When a Si vacancy (charge 0; 8.9 Å into the Si0.75Ge0.25 from the interface; nearest its centre are Ge at 2.0 Å, Si at 2.0 Å and Si at 2.0 Å) in a stack of SiO2 on Si0.75Ge0.25(001) strained to Si is calculated with PBEsol on HSE06 geometries (remark: atoms' shifts narrowly missed their lab check; one small model of the interface; the alloy is an ordered stand-in), the initial-state Ge 2p binding-energy shift caused by the defect (one atom 3.6 Å from the defect's centre, the higher in value of 2 sorts there) is 0.08 eV, the initial-state Si 2p binding-energy shift caused by the defect (mean over 2 atoms 3.8 Å from the defect's centre, the 3rd highest in value of 3 sorts there) is -0.17 eV, the initial-state Si 2p binding-energy shift caused by the defect (mean over 3 atoms 3.8 Å from the defect's centre, the 2nd highest in value of 3 sorts there) is -0.08 eV, the initial-state Si 2p binding-energy shift caused by the defect (one atom 3.8 Å from the defect's centre, the highest in value of 3 sorts there) is 0.00 eV, the initial-state Si 2p binding-energy shift caused by the defect (mean over 2 atoms 3.9 Å from the defect's centre) is -0.05 eV and the initial-state Si 2p binding-energy shift caused by the defect (one atom 4.4 Å from the defect's centre) is -0.05 eV.